Computed values

Formula; System; Method; Remark; Result
Mo(CH3NCH2)(N(CH3)2)3 adsorbed on Mo/N-terminated β-Mo2N(001); -; rev-vdW-DF2; -; "length of the C–H bond in the adsorbed state 1.16 angstrom; maximum Mo–N bond distance in the adsorbate 2.23 angstrom; maximum C–N bond distance in the adsorbate 1.47 angstrom"
Ru(CH3C(O)CHC(CH2)O)(acac)(CO)2 adsorbed on Ru(10-15); acac: acetylacetonate; rev-vdW-DF2; -; "length of the C–H bond in the adsorbed state 1.15 angstrom; maximum Ru–O bond distance in the adsorbate 2.22 angstrom; maximum Ru–C bond distance in the adsorbate 1.95 angstrom"
CH₄ on CH-precovered Rh(111) (4.0 CH/nm²); lateral cell area: 1.01 nm²; rev-vdW-DF2; -; length of the C–H bond in the adsorbed state 1.10 angstrom
Al(CH₃CH(CH₂)CH₃)2(Me-amd) on Al/Co-terminated CoAl(110); Me-amd: N,N'-dimethylacetamidinate; rev-vdW-DF2; the program warned about an electronic state; "length of the C–H bond in the adsorbed state 1.15 angstrom; maximum C–N bond distance in the adsorbate 1.48 angstrom; length of the Al–N bond in the adsorbed state 2.23 angstrom"